Computed values

According to r²SCAN on HSE06 geometries, a Ge atom occupying an Al lattice site adjacent to a F atom occupying an O lattice site in sapphire (alumina) (charge +1, spin 1/2, about C1 symmetry, nucleus: O with 3 Al at 1.86 to 1.98 Å and 1 Ge at 2.09 Å, 2.09 Å from the atom with the most spin) (remark: this charge is never the stable one) has a ¹⁷O quadrupole coupling constant of 2.52 MHz and a spin density integrated over the atom's Voronoi cell of 0.080 electrons.

According to r²SCAN on r²SCAN+rVV10 geometries, a surface Ti atom (bonded to 7 Si, and to N of the adsorbate; 0.2 Å above the adsorbate-free surface's top heavy atom; one of 2 alike) beside intact adsorbed Ta(NtBu)(NEt2)3 on bare C54-TiSi2(001) (coverage 0.64 per nm²) (remark: the thin slab distorts; the surface is metastable, as it has a lower form; partly dissociated, with a bond stretched by over 18%; at best metastable, as a reacted form is lower; a bond of the surface opens) has an initial-state Bader charge of Ti (no core hole) of 1.39 e, a q_Bader(Ti) with the core hole (hole charge included) of 0.98 e and a max–min spread in initial-state Ti 2p3/2 chemical shifts among like atoms of 0.16 eV.

At the r²SCAN on HSE06 geometries level, Al on Zr's site next to Al on Zr's site in HfZrO4 [Pc] (polar orthorhombic phase, Hf and Zr in alternate (001) planes, charge -1, spin 1/2, about C1 symmetry) (remark: this charge is never the stable one) shows a total aluminum spin population of -0.01 electrons, a total hafnium spin population of -0.01 electrons, a total oxygen spin population of 1.02 electrons and a total zirconium spin population of 0.00 electrons.

At the r2SCAN meta-GGA level, an O atom (bonded to 2 Ga and 2 Zn; 3.03 Å from the defect) at an O vacancy holding one H (charge -1; as H on metal; the missing O was bonded to 2 In and 2 Zn; nearest metals Zn at 1.7 Å, In at 1.8 Å, Zn at 2.0 Å, In at 2.4 Å and In at 3.5 Å) in amorphous In-Ga-Zn-O (In:Ga:Zn = 2:1:3) (remark: such values missed their lab check; a learned potential made the glass; it may ionize in a larger cell; metals trap two of the electrons, and in HSE06 such forms are almost never as stable as charge +1) shows a ¹⁷O quadrupole coupling constant (C_Q) of 4.38 MHz and a η (EFG) of 0.19.

At the r2SCAN meta-GGA level, an O atom (bonded to 4 Zn at 1.88 to 2.08 Å) (the higher in coupling of 2 such) in amorphous Ga-Zn mixed oxide with a molar Ga-to-Zn ratio of 1:5 (sample 4, generated by quenching, no defect introduced) (remark: such values missed their lab check; a learned potential made the glass) shows a ¹⁷O quadrupole coupling constant (C_Q) of 3.99 MHz and a η (EFG) of 0.32.

At the G0W0@ωB97X-D3(BJ)//ωB97X-D3(BJ) level, gaseous SeMe(SH) (name: methyl(sulfanyl)selenium) shows an electron binding energy of occupied level 7, numbered downward from the highest with degenerate levels taken together of 19.9 eV.

At the HISS level, a Si dangling bond (backed by one Ge, one O and one Si) with added O near the interface of HfO2/SiO2 on Si0.5Ge0.5(001) strained to Si (0.6 Å from interface 1 into the Si0.5Ge0.5, whose upper (001) face abuts SiO2) (remark: one site in one model; the site was built around H, so may be tight; a lower structure may be missing; the passivant also bonds to other atoms; not checked against measurements) shows an oxygen binding energy (positive when bound, relative to the free atom) for a charge-conserving reaction at q = -1 of 8.36 eV, a binding energy (BE) relative to gas-phase atomic O (E_F − E_VBM = 0 in Si0.5Ge0.5, positive means bound) of 7.18 eV, an O removal energy referenced to the free atom at E_F = (E_c + E_v)/2 of Si0.5Ge0.5 (positive if bound) of 7.73 eV and an O binding energy E_b (free-atom reference, positive if bound, E_F at the Si0.5Ge0.5 CBM) of 8.22 eV.

According to optB88-vdW//rev-vdW-DF2, Si3H8* → SiH3SiH2SiH2* + H* on Si-terminated tetragonal WSi2(112) with 9.6 preadsorbed Si atoms/nm² (A = 1.24 nm²) (remark: the same calculation in rev-vdW-DF2 missed its lab check on clean surfaces' barriers) has an E_TS − E_IS, with the adsorbed reactant as initial state of 0.46 eV, a saddle-point energy with respect to the gaseous reactant of -0.41 eV and a difference in gas-referenced transition-state energy between the covered and clean surfaces (covered − clean) of -0.13 eV.